Formula; System; Theory; Remark; Shortest bond from adsorbate Si to surface Hf [Å]; Shortest bond from adsorbate H to surface Hf [Å]; Shortest bond from adsorbate Si to surface O [Å]; Largest Δd(Si-H) on adsorption [Å]; Largest Δd(Si-N) on adsorption [Å]
SiH3(NMe2) adsorbed on bare monoclinic HfO2(001); 0.95 intact molecules per nm²; r²SCAN+rVV10; "the surface is metastable, as it has a lower form; at best metastable, as a reacted form is lower in r2SCAN+rVV10; a bond of the surface opens"; 2.94; 2.01; 1.67; 0.136; -0.029